{"compound": "Si(110):H (one H atop each top-layer Si atom) at an added H coverage of 9.6 per nm²", "system": "1.25 nm² cell", "method": "r2SCAN+rVV10", "remark": "a rebuilt layer, which a real surface needn't reach; from a provisional projection", "back-bond strength as mean ICOHP before modification, Si–Si bonds that stay intact at surface Si bonding to 1 added H [eV]": -5.54, "post-modification mean ICOHP of surviving Si-Si back bonds at surface Si bonded to 1 added H [eV]": -5.59}